Computed values

cubic ScHfIrZn (space group F-43m, no. 216) / r2SCAN meta-GGA / computed energy band gap 0.00 eV